DFT results

Calculations on monoclinic samaria (Sm2O3) (C2/m) with r²SCAN (remark: with a line 80% as strong at 378 cm⁻¹) yield a phonon frequency ω of the strongest Raman-active mode with 120 < ω < 400 cm⁻¹ of 261 cm-1.